## quartz (SiO₂) (space group P3₂21, no. 154), P-for-Si substitution neighboring a P-for-Si substitution, charge +1, spin 1/2, about C1 symmetry, nucleus: O with 1 P at 1.60 Å and 1 Si at 1.64 Å, 1.6 Å from the atom with the most spin
PBEsol on HSE06 geometries results
remark: this charge is never the stable one
¹⁷O hyperfine coupling (A_xx + A_yy + A_zz)/3: -98.9 MHz
anisotropic part b of the ¹⁷O hyperfine interaction (A∥ = a_iso + 2b): -25.3 MHz
electric quadrupole interaction constant eQV_zz/h of O-17: -6.00 MHz
Voronoi spin population of the atom: 0.151 electrons

## GaN constrained to the flat-layered hexagonal structure with Sc (50% of total cations) progressively filling consecutive cation layers stacked along [0001], stress-free, Ga24Sc24N48 cell
HSE06 on r2SCAN+rVV10 geometries results
remark: this method missed its lab check
calculated band gap (counting any defect levels): 3.18 eV

## beta-Si3N4 (space group P63/m), Rh on Si's site, net spin 1 μB at charge -2 and 0 μB at charge -3, in a metastable form at charge -2
HISS results
remark: one charge is never the lowest (negative U); the spin is unsure; this method missed its lab check
transition level ε(2−/3−) measured from the VBM: 5.27 eV
transition level ε(2−/3−) measured down from the CBM: 1.35 eV

## H-terminated Si(111), neutral Bi atom on Si's site, 1.15 nm² cell
RPBE//r2SCAN+rVV10 results
remark: r2SCAN+rVV10 missed its lab check
segregation energy from the eighth atomic layer to the top atomic layer (negative if favourable): 0.49 eV
segregation energy from the eighth atomic layer to the second atomic layer (negative if favourable): 0.10 eV
segregation energy from the eighth atomic layer to the third atomic layer (negative if favourable): -0.02 eV
segregation energy from the eighth atomic layer to the fourth atomic layer (negative if favourable): 0.00 eV
segregation energy from the eighth atomic layer to the top atomic layer, with that site's H gone to the gas as ½ H2 (negative if favourable): -1.56 eV

## gaseous Mo(allyl)3⁺, singlet, cation of: tris(allyl)molybdenum
B2GP-PLYP-D3(BJ)//ωB97X-D3(BJ) results
remark: a ground state's spin is unsure
E(triplet) − E(singlet): 0.30 eV

## amorphous InGaZnO₄ with a low mass density of 5.53 g cm⁻³, In atom (bonded to 5 O at 2.07 to 2.21 Å), defect-free, quenched sample 7
r2SCAN with semicore states results
remark: such values missed their lab check, which had only other elements; a learned potential made the glass
¹¹⁵In NMR quadrupolar coupling parameter C_Q: 460 MHz

## the gas-phase reaction BH2OC(CH3)(CHC(CH3)(O)) → CH3C(O)CHCCH2 + BH2OH
r2SCAN+rVV10//PBE0-D3(BJ) results
remark: not checked against measurements
enthalpy change for the reaction at 298 K: 221.3 kJ/mol

## parallel-oriented WSe₂ bilayer during a lateral shift of its top layer from AbA BcB to AbA CaC stacking, at -1% biaxial strain, sites lettered from the bottom, anions in capitals
DFT-LDA results
remark: not checked against measurements
shear domain-wall energy per unit length in the FK model: 1.075 eV/nm
tensile DW energy (FK model): 1.671 eV/nm
tensile domain-wall width w from the Frenkel-Kontorova (FK) model: 6.30 nm

## an isolated pair of neutral Li and Mo atoms, lowest electronic state found, positive if the Mo end is positive
scalar-relativistic r2SCAN results
dipole moment μ at an interatomic distance of 1.4 Å: 0.45 D
dipole moment μ at an interatomic distance of 1.5 Å: -2.21 D
dipole moment μ at an interatomic distance of 1.6 Å: -1.89 D
dipole moment μ at an interatomic distance of 1.8 Å: -0.98 D
dipole moment μ at an interatomic distance of 2 Å: -1.38 D
dipole moment μ at an interatomic distance of 2.2 Å: -1.59 D

## 2H-MoTe2 (P63/mmc) with As on 2.08% of the Te sites (5.4×10²⁰ cm⁻³), bulk layered crystal, periodic array of neutral dopants, at the undoped r2SCAN+rVV10 lattice, no spin-orbit coupling
r2SCAN on r2SCAN+rVV10 geometries results
remark: not checked against measurements
energy of the conduction valley at K relative to the band edge (undoped host): 0.139 eV
change on doping in the energy of the conduction valley at K relative to the band edge: -0.022 eV
depth of the valence valley at K below the valence band edge (undoped host): 0.071 eV
change on doping in the depth of the valence valley at K below the valence band edge: 0.086 eV

## otherwise unpassivated GaN(101̄0) surface, reaction In(CH3)3(g) + NH2* → NH(In(CH3)2)* + CH4(g) (exchange with a surface group; the two bonds swap partners) at a surface Ga atom, a neighbouring N bears H, 1.32 nm² cell
transition-state theory on RPBE//r2SCAN+rVV10 results
remark: not checked against measurements; a lower path may exist; other bonds change too
log10 r (r in s⁻¹ per free site), from the gas phase at 1 Torr and 700 °C: -8.0
log10 r (r in s⁻¹ per free site), from the gas phase at 1 Torr and 900 °C: -6.8
log10 r (r in s⁻¹ per free site), from the gas phase at 1 Torr and 1100 °C: -5.9

## tantalum nitride TaN (space group P6̄2m, no. 189), migration of the F interstitial, on the way F takes a site of N and pushes that atom out
r²SCAN results
remark: not checked against measurements; a lower path may have been missed
migration barrier for 3D diffusion without ZPE correction: 4.56 eV
3D migration energy barrier E_m with zero-point correction: 4.53 eV